First-principles data

At the r²SCAN+U level, rhombohedral MnSnF6 (R-3) shows a 2p-projected electron count per F site in the occupied bands of 5.7 and a band center ε_2p − E_VBM of occupied F states of -4.21 eV.
At the r²SCAN+rVV10 level, Rb3GePSe7 (P-1) shows a C11 of 32.7 GPa, a C12 of 7.8 GPa, a C13 of 7.9 GPa, a C22 of 24.5 GPa, a C23 of 15.5 GPa and a C33 of 27.9 GPa.
According to r2SCAN, Fe2Ge (Pnma) has an unscreened plasma frequency of 4.48 eV, a square root of the mean-square Fermi velocity of 3.91 ×10⁵ m/s, a figure of merit ρ0λ of 12.2 ×10⁻¹⁶ Ω m², a ħω_p,min of 4.25 eV, a largest principal plasma frequency of 4.61 eV and a best-axis ρλ of 11.4 ×10⁻¹⁶ Ω m².
At the r2SCAN level, rhombohedral ZnGeAsP (R3m) (remark: metallic, and in good metals electrons carry most of the heat) shows a ratio of bulk to shear moduli (K/G) of 1.64, a longitudinal sound velocity vL of 5.16 km/s, a transverse elastic wave velocity vt of 2.99 km/s, a mean acoustic wave velocity of 3.32 km/s, a Debye temperature of 356 K and a glass limit of κ_lat of 0.80 W/m-K.
According to r2SCAN, orthorhombic La3Ga3Al2 (Cmcm) has a shortest Ga–Al bond length of 2.63 Å and a shortest La–Ga bond length of 3.15 Å.
At the HSE06 level, monoclinic AgCu2F6 (P21/c) shows a theoretical VBM–CBM gap of 2.78 eV.
At the r2SCAN level, monoclinic Nb5C2 (C2/c) shows an avg. Bader charge (Nb) of 0.79 e and an avg. Bader charge (C) of -1.96 e.
According to r2SCAN, tetragonal La4RuAu3 (P4/mmm) has a maximum integrated spin magnetization within an atomic sphere of 0.49 μ_B.
At the r2SCAN level, antiperovskite Fe3RhN (Pm-3m) shows a main component Vzz of the EFG tensor at Fe of -4.64 ×10²¹ V/m², an asymmetry parameter of the electric field gradient at Fe of 0.00, a main component Vzz of the EFG tensor at Rh of 0.00 ×10²¹ V/m² and a main component Vzz of the EFG tensor at N of 0.00 ×10²¹ V/m².
According to r²SCAN+rVV10, monoclinic C4H5LiO2 (C2/c) has an effective hole mass for density of states calculations of 2.7 m0, a 300 K effective density of valence-band states NV of 1.1e+20 per cm³ and an energy separation between the two highest valence bands of 0.18 eV.
According to r2SCAN, BaZnF4 (Pnma) has a C11 of 87.2 GPa, a C12 of 62.3 GPa, a C13 of 33.5 GPa, a C22 of 135 GPa, a C23 of 41.7 GPa and a C33 of 70.4 GPa.
At the r²SCAN+rVV10 level, monoclinic BaS2 (C2/c) shows a CBM effective mass of 0.50 m0.
According to r²SCAN+rVV10, monoclinic BaSe2F10 (C2/c) has a CBM effective mass of 3.10 m0.
At the r²SCAN+rVV10 level, CsLaTiS4 (P21/m) shows a volume of 29.4 Å³ per atom.
At the r2SCAN level, tetragonal Sr2Au5Ga2 (P4/mmm) shows a shortest Au–Ga bond length of 2.57 Å, a NN Au–Au separation of 3.14 Å and a shortest Sr–Au bond length of 3.14 Å.
According to r²SCAN+rVV10, trigonal K3SrMg2Cl9 (P-3m1) has a me* in the ab plane of 0.48 m0 and an electron m* (∥ c) of 0.43 m0.